Formula, Theory, Remark, Valence band step from InGaSb₂ to InSb [eV], Conduction band step from InGaSb₂ to InSb [eV]
"InSb(110)/InGaSb₂(112) [zincblende (110)] interface, fit 2", r2SCAN+rVV10, not checked against measurements, -0.09, -0.06